amorphous InGaZnO4, In atom (bonded to 5 O at 2.04 to 2.38 Å), quenched sample no. 8, free of defects
functional: r2SCAN with semicore states
remark: such values missed their lab check, which had only other elements; a learned potential made the glass
¹¹⁵In nuclear quadrupole coupling constant (C_Q): -310 MHz